First-principles data

With HSEsol, we obtain for HgBeGeSiAs4 (space group I-4, No. 82) a calculated electronic band gap of 1.1 eV.

With DFT-LDA, we obtain for Bi3Li4 (space group Immm, No. 71) a calculated electronic band gap of 0.0 eV.

Calculations on Zr3HfMg2N6 (space group C2, No. 5) with DFT (PBEsol) yield a calculated electronic band gap of 0.0 eV.

Calculations on AlGe2Si2As (space group P3m1, No. 156) with HSEsol yield a calculated electronic band gap of 0.9 eV.